According to PBEsol on HSE06 geometries, substitutional manganese in diamond cubic elemental silicon (Fd-3m, No. 227) (charge -1, spin 2, about Cs symmetry, nucleus: Si with 4 Si at 2.33 to 2.36 Å, 3.94 Å from the atom with the most spin) (remark: may be spin-contaminated; the isotropic part lacks core polarization) has a Si-29 contact hyperfine constant of -6.04 MHz and an axial component b of the ²⁹Si hyperfine tensor (A∥ = a + 2b) of -0.66 MHz.
According to hybrid DFT (HSE06), a defect pair of oxygen in an interstitial position and a silicon-site vacancy in 4H-carborundum (4H polytype, charge -1, spin 1/2, on the hexagonal site of Si, about Cs symmetry, nucleus: Si with 4 C at 1.87 to 1.90 Å, 4.56 Å from the atom with the most spin, mean of 2 alike) (remark: the isotropic part lacks core polarization) has a Si-29 contact hyperfine constant of -10.9 MHz and an axial component b of the ²⁹Si hyperfine tensor (A∥ = a + 2b) of -1.29 MHz.